First-principles data

Compound, Space group, Functional, Volume-specific absorption cross-section σ_abs/V of a small sphere in H₂O (400–700 nm) [μm²/μm³], Volume-specific absorption cross-section σ_abs/V of a small sphere in H₂O (700–1350 nm) [μm²/μm³]
monoclinic Pt4CuSn, C2/m, r2SCAN meta-GGA, 21, 4.6
hexagonal La2RhPtP2, P-6m2, r2SCAN meta-GGA, 17, 7.5